gas-phase reaction Al(CH3)Br2 → AlBr + CH3Br by r²SCAN-D4//PBE0-D3(BJ) (remark: the same calculation in ωB97M-V missed its lab check on main-group barriers; the program warned about an electronic state) -> activation enthalpy at 298 K (one step) 396.8 kJ/mol
gas-phase reaction Si(CH3)3(NHSi(CH3)3) + Si(OH)3(Si(OH)3) → Si(CH3)3(Si(OH)3) + Si(CH3)3(NHSi(OH)3), second reactant: a molecular model of an oxygen vacancy, which is an Si-Si bond; surface modeled: silica by r²SCAN-D4//ωB97X-D3(BJ) (remark: not checked against measurements) -> activation enthalpy at 298 K (from separated reactants, singlet path) 113.2 kJ/mol
gas-phase reaction Si(nPr)Cl3 + NH3 → Si(nPr)Cl2(NH2) + HCl by ωB97M(2)//PBE0-D3(BJ) (remark: not checked against measurements; the barrier from the reactants' complex may be much higher) -> activation enthalpy at 298 K (one step, from separated reactants) 55.5 kJ/mol
gas-phase reaction Hf(CH3O)(MeCp)2(CH3) + SiH3NHSiH3 → Hf(N(SiH3)2)(MeCp)2(CH3) + CH3OH, second reactant: a molecular model of an imide bridge; surface modeled: silicon nitride by PW6B95-D3(BJ)//ωB97X-D3(BJ) (remark: not checked against measurements) -> activation enthalpy at 298 K (from separated reactants, singlet path) 45.8 kJ/mol
gas-phase reaction Ir(MeCp)(chd) + H2O → Ir(OH)(chd) + MeCpH, chd: 1,3-cyclohexadiene by r²SCAN-D4//PBE0-D3(BJ) (remark: not checked against measurements; the saddle lies below the separated products; the barrier from the reactants' complex may be much higher) -> activation enthalpy at 298 K (one step, from separated reactants) 122.6 kJ/mol
the gas-phase reaction RhF3 + SiH4 → RhHF2 + SiH3F by PBE0-D3(BJ)//ωB97M-V (remark: not checked against measurements; the reactants first form a complex; oxidative addition wasn't searched) -> activation enthalpy at 298 K (one step, from separated reactants) -58.8 kJ/mol
gas-phase reaction SiH3OCH(CH2N(CH3)2)(CH3) → Hdmap + SiH2, Hdmap: 1-dimethylamino-2-propanol by CCSD(T)//PBE0-D3(BJ) (remark: the same calculation in ωB97M-V missed its lab check on main-group barriers; the saddle lies below the separated products) -> activation enthalpy at 298 K (one step) 261.7 kJ/mol
the gas-phase reaction Si(CH3)3(OCH3) + Si(OOH)(OSiH3)3 → Si(CH3)3(OOSi(OSiH3)3) + CH3OH, second reactant: a molecular model of a hydroperoxide; surface modeled: silica by r²SCAN-D4//ωB97X-D3(BJ) (remark: not checked against measurements) -> activation enthalpy at 298 K (from separated reactants, singlet path) 74.6 kJ/mol
gas-phase reaction Al(N(CH3)2)Cl2 → AlHCl2 + CH3NCH2 by r²SCAN-D4//PBE0-D3(BJ) (remark: the same calculation in ωB97M-V missed its lab check on main-group barriers; the saddle lies below the separated products) -> activation enthalpy at 298 K (one step) 148.6 kJ/mol
gas-phase reaction ScEt3 + H2O → ScEt2(OH) + C2H6 by ωB97M(2)//PBE0-D3(BJ) (remark: not checked against measurements; the reactants first form a complex; the barrier from the reactants' complex may be much higher) -> activation enthalpy at 298 K (one step, from separated reactants) -77.0 kJ/mol
gas-phase reaction GeCl3(NHiPr) → GeCl3(NH2) + propene by CCSD(T)//PBE0-D3(BJ) (remark: not checked against measurements) -> activation enthalpy at 298 K (one step) 288.2 kJ/mol
gas-phase reaction MoOCl4 + Si(CH3)(OSiH3)3 → MoO(CH3)Cl3 + SiCl(OSiH3)3, second reactant: a molecular model of a methyl; surface modeled: a low-k organosilicate by PBE0-D3(BJ)//ωB97X-D3(BJ) (remark: not checked against measurements) -> activation enthalpy at 298 K (from separated reactants, singlet path) 161.5 kJ/mol
gas-phase reaction Sc(dmap)3 + H2O → Sc(OH)(dmap)2 + Hdmap, dmap: 1-dimethylamino-2-propoxo by ωB97M-V//PBE0-D3(BJ) (remark: not checked against measurements; the saddle lies below the separated products; the reactants first form a complex; the barrier from the reactants' complex may be much higher) -> activation enthalpy at 298 K (one step, from separated reactants) -23.7 kJ/mol, Gibbs energy of activation at 298 K and 1 bar (one step, from separated reactants) 28 kJ/mol, Gibbs energy of activation at 500 K and 1 bar (one step, from separated reactants) 62 kJ/mol, Gibbs energy of activation at 700 K and 1 bar (one step, from separated reactants) 96 kJ/mol
vapor-phase CH3OH addition to MoO2I2 producing MoO(CH3O)(OH)I2 by ωB97M-V//ωB97X-D3(BJ) (remark: not checked against measurements) -> activation enthalpy at 298 K (from separated reactants, singlet path) 70.3 kJ/mol
protonolysis reaction SiH2I2(g) + HI(g) → SiHI3(g) + H2(g) by PW6B95-D3(BJ)//ωB97X-D3(BJ) (remark: the same calculation in ωB97M-V missed its lab check on activation energies) -> activation enthalpy at 298 K (from separated reactants, singlet path) 145.8 kJ/mol
gas-phase reaction Zn(NEtMe)2 → ZnH(NEtMe) + MeN=CHMe by ωB97M-V//PBE0-D3(BJ) (remark: not checked against measurements) -> activation enthalpy at 298 K (one step) 169.3 kJ/mol, Gibbs energy of activation at 298 K and 1 bar (one step) 171 kJ/mol, Gibbs energy of activation at 500 K and 1 bar (one step) 171 kJ/mol, Gibbs energy of activation at 700 K and 1 bar (one step) 171 kJ/mol
gas-phase reaction SiCl(CH3)3 + B(OH)(OSiH3)2 → Si(CH3)3(OB(OSiH3)2) + HCl, second reactant: a molecular model of boron's hydroxyl; surface modeled: silica by PBE0-D3(BJ)//ωB97X-D3(BJ) (remark: not checked against measurements) -> activation enthalpy at 298 K (from separated reactants, singlet path) 120.4 kJ/mol
gas-phase reaction HfCp2Cl2 + C6H5OH → Hf(OC6H5)Cp2Cl + HCl, second reactant: a molecular model of a phenolic hydroxyl; surface modeled: an oxidised carbon mask, or a resist by PBE0-D3(BJ)//ωB97X-D3(BJ) (remark: not checked against measurements; the saddle lies below the separated products) -> activation enthalpy at 298 K (from separated reactants, singlet path) 18.4 kJ/mol
gas-phase reaction Si(NEt2)4 + H2O → Si(NEt2)3(OH) + HNEt2 by r²SCAN-D4//PBE0-D3(BJ) (remark: not checked against measurements; the barrier from the reactants' complex may be much higher) -> activation enthalpy at 298 K (one step, from separated reactants) 105.2 kJ/mol
gas-phase protolysis MoH2Cp2 + HCOOH → MoH2(HCOO)Cp + CpH by ωB97M-V//ωB97X-D3(BJ) (remark: this method missed its lab check on activation energies) -> activation enthalpy at 298 K (from separated reactants, singlet path) 143.8 kJ/mol
NbCl5 + SiH2Cl2 → NbHCl4 + SiHCl3 (gas-phase ligand exchange) by PW6B95-D3(BJ)//ωB97X-D3(BJ) (remark: not checked against measurements) -> activation enthalpy at 298 K (from separated reactants, singlet path) 54.1 kJ/mol
the gas-phase reaction AsH2(tBu) + H2O → AsH2(OH) + isobutane by r²SCAN-D4//PBE0-D3(BJ) (remark: not checked against measurements; the barrier from the reactants' complex may be much higher) -> activation enthalpy at 298 K (one step, from separated reactants) 238.9 kJ/mol
gas-phase reaction La(vinyl)3 → LaH(vinyl)2 + C2H2 by r²SCAN-D4//PBE0-D3(BJ) (remark: not checked against measurements; the saddle lies below the separated products) -> activation enthalpy at 298 K (one step) 158.1 kJ/mol
the gas-phase reaction B(OMe)3 + H2O → B(OH)(OMe)2 + MeOH by ωB97M(2)//PBE0-D3(BJ) (remark: not checked against measurements; the barrier from the reactants' complex may be much higher) -> activation enthalpy at 298 K (one step, from separated reactants) 95.8 kJ/mol